[HISS] V3Pd4 (No. 191): density of states N(E) averaged over approximately E_F ± 0.2 eV = 0.677 states/eV per atom
[LDA+U] KLiMgTe2 (No. 156): elastic Debye temperature θ_D = 217.2 K
[r²SCAN+D3(BJ)] InAsS3 (C2/m): electron effective mass = 0.59 m0
[BLYP] BaSrCa2Sb2O (I4mm) (remark: without LO-TO splitting): maximum zone-center phonon frequency (no LO-TO splitting) = 292 cm⁻¹
[DFT (PBEsol)] CdMg3SeTe3 (P3m1): electron effective mass = 0.15 m0
[DFT (r2SCAN)] FrTl2NbS4 (No. 121), uniaxial [110] strain of +0.8%: mean ε_trans = -0.382 %
[MEAM (force field)] VPt3 (Pm-3m), +1.5% uniaxial strain along [001]: energy difference ΔE with respect to the unstrained lattice = 1.531 meV per atom, uniaxial stress σ (positive in tension) = 2.338 GPa
[DFT (PBEsol)] Na2MoOF5 (No. 107): V/N = 16.4 Å³ per atom